Simulation summary

Crystal  Space group  Method  Remark  Enthalpy of formation [eV atom⁻¹]
orthorhombic scandium silver selenide (ScAgSe2)  P2_12_12_1, orthorhombic  optPBE-vdW  doubtful: it includes the strain energy of another functional's geometry  -1.11